DFT results

At the r2SCAN+rVV10 level, orthorhombic CuInTiTe<sub>3</sub> [Cmcm, no. 63] shows a resistivity times mean free path along worst axis of 198 ×10⁻¹⁶ Ω m².